{"formula": "zirconium niobium arsenide (ZrNbAs)", "sg": "I4/mmm", "case": "+0.8% isotropic strain within the (001) plane", "xc": "DFT-r2SCAN", "strain normal to the (001) plane [%]": -0.472}